First-principles data

Crystal; Space group; Case; Functional; Volume [Å³ per atom]
intermetallic YHf₂Al₄; I4/mmm; +1.6% biaxial strain in the (001) plane; GGA-PBEsol; 20.1
InScN2; P-3m1; -; r²SCAN; 14.1